Compound & Space group & Method & Magnetic moment [μB/atom] \\
\hline
magnesium antimonate (MgSb₂O₆) & P-31m, no. 162 & HSE06 & 0.0 \\
Fe₄Ni₃ & P-1, no. 2 & r²SCAN & 1.9 \\